Computed values

rev-vdW-DF2//r²SCAN+rVV10 predicts that the etch step (*Si)2(*SiF)SiF + HF(g) → (*Si)2SiF2 + *SiHF (HF breaking the Si-Si dimer bond; doped with P; P in place of a subsurface Si, two bonds from the site) on F/Si(100)-(2×1) with F-Si-Si-F dimers (1.18 nm² surface cell) (remark: r2SCAN+rVV10 missed its lab check on barriers; a state is metallic, and so sensitive to the k-mesh; for very heavy doping, and the dopant's effect is uncertain by about 0.1 eV) has a ΔE‡ relative to the adsorbed reactants of 1.44 eV, an E_TS (relative to separated reactants) of 1.09 eV and an E_a (reverse) of 2.43 eV.

r²SCAN gives a free-standing (110) slab, 0.61 nm thick, of nickel monoaluminide (space group Pm-3m, #221) (3-atomic-layer slab, ordered H adsorption on the top side at a coverage of 8.6 × 10¹⁴ atoms/cm²) (remark: not checked against measurements) an adsorption energy per H atom relative to ½ H₂ (negative = bound, no ZPE) of -0.36 eV.

optB88-vdW//rev-vdW-DF2 predicts that SiClF adsorbed on Ni/Si-terminated NiSi(111) (remark: the same calculation in rev-vdW-DF2 missed its lab check; some starts fell apart, so it may be short-lived) has a formation energy ΔE_f with respect to gaseous HF, SiH₄, HCl and H₂ of -2.95 eV.

PBEsol ΔSCF on r²SCAN+rVV10 geometries gives a C atom (in C5CrO5; bonded to O and Cr, and to Cu of the surface; one of 4 alike) of reacted Cr(CO)6 (split into C5CrO5 (on Cu) and CO (on Cu)) on bare Cu(111) surface (adsorbed at a surface density of 1.14 × 10¹⁴ per cm²) (remark: not checked against measurements; other products may be lower) a C 1s CLS with the bare substrate's work function added, vs. gaseous Cr(CO)₆ (C site bonded to O and Cr) of -2.58 eV.

optB88-vdW//rev-vdW-DF2 gives the reaction C2H5* → C2H4* + H* on Ru(10-11) (remark: not checked against measurements) a reaction energy at infinite separation of the adsorbed species of -0.41 eV.

GGA-PBEsol gives YCu (space group Pm-3m) (r2SCAN structure) a resistivity–mean free path product, constant-λ approximation of 11.5 ×10⁻¹⁶ Ω m².

r²SCAN gives magnesium on the silicon site (Mg_Si) in 4H-silicon carbide (Si(k) site, total magnetization 1 μ_B (q = -1) and 0 μ_B (q = -2)) (remark: from an extrapolated curve; such barriers missed their lab check, and real ones can be far lower) an E_b,p (classical, CC diagram, q = -2 before capture) of 0.87 eV.

r²SCAN gives 1/2[1-10](111) slip in boron nitride (space group F-43m, #216) (shuffle-set slip, 2×10²⁰ conduction electrons per cubic centimeter) (remark: not checked against measurements) an unstable SFE with both in-plane and out-of-plane relaxation of 6898 mJ/m² and a u_max/u_slip on the γ-line, relaxed both normal to the plane and sideways of 0.5.